Simulation summary

| Crystal | Case | Functional | Remark | Result |
|---|---|---|---|---|
| D022 Al3Nb(112) / 7.3 Cl atoms per nm² / D022 Al3Nb(112) junction | layers listed bottom-up, with close-packed rows aligned and the two leads in twin orientation | LAK + Landauer transport | the same calculation in r2SCAN missed its lab check on sharp joins of pure metals; an idealized interface; sensitive to the cell, as the crystal has few channels | specific resistance 32.2 fΩ m²; mean electron reflection probability 75.8 %; Landauer conductance per area 0.02350 ×10¹⁵ S/m² |
| amorphous phase of In-Ga-Zn-O with 1:2:1 cation stoichiometry | Zn atom (neighbours O at 1.90 and 1.90 Å; H at 1.61 Å; nearest metal Zn at 2.89 Å; 1.61 Å from the defect) at an O vacancy holding two H (charge 0; as two H on metals; the missing O was bonded to 1 Ga and 3 Zn; nearest metals Zn at 1.7 Å, Zn at 1.9 Å, Zn at 1.9 Å, Ga at 2.4 Å and In at 3.5 Å) | LAK ΔSCF on r2SCAN geometries | not checked against measurements; a learned potential made the glass; includes a lasting rearrangement of the glass | core-level Zn 2p binding-energy shift (relative to its element's mean in the defect-free film) 0.48 eV |
| tetragonal (P42/nmc) HfO2 doped with 12.5 at.% Te (cation basis) | fully relaxed, single Hf28Te4O64 SQS | r2SCAN | not checked against measurements; the tetragonal cell is distorted, and is tetragonal only on average | shortest edge of the pseudocubic cell 5.105 Å; middle edge of the pseudocubic cell 5.165 Å; longest edge of the pseudocubic cell 5.301 Å |
| clean TiN(100) vs. a-SiO2 with 4.1 OH/nm² | initial uptake of (1-ethyl-1,4-cyclohexadiene)(ethylbenzene)ruthenium after the inhibitor bis(dimethylamino)dimethylsilane (100 Pa; a full layer wherever it stays), under 10 Pa of precursor | transition-state theory on optB88-vdW//r2SCAN+rVV10 (no better than guessing on published processes) | r2SCAN+rVV10 missed its lab check on sticking probabilities; first steps on ideal surfaces, not a film's selectivity; one patch of a glass that a learned potential made; the reference surface relaxed to a lower form; the slab has a lower form; this approach missed its lab check on selectivity; uptake on SiO2 is rough; uptake on TiN(100) is rough | log10 of the uptake rate on TiN(100) over that on SiO2 (150 °C) 1.8; log10 of the uptake rate on TiN(100) over that on SiO2 (250 °C) 1.6; log10 of the uptake rate on TiN(100) over that on SiO2 (350 °C) 15.1 |